First-principles data

We ran HISS on the tetragonal Ag2 K1 P1 Se4 (100) surface [I-42m, tetragonal] (film 13.7 angstroms in thickness) and found that its CBM depth below vacuum is 3.3 eV.
We ran PET-MAD-S 1.6 (machine-learned potential) on Li substituting for Zn (next to 1 Ge and 4 Zn) in Sr2Zn5Ge3 [Cmm2] (1 in 15) and found that its substitution energy is 0.3 eV.
When the hexagonal Al2 Rh1 (10-10) surface [P-62m, hexagonal] (film 6.1 angstroms in thickness) is calculated with r²SCAN+SOC, the workfunction is 4.6 eV.
When Ag_Hg in tetragonal Cu2 Hg1 S4 Sn1 [I-42m, tetragonal] (1 of 4 replaced) is calculated with HSE06 (remark: doubtful: it includes the strain energy of another functional's geometry), the substitution energy is 0.7 eV.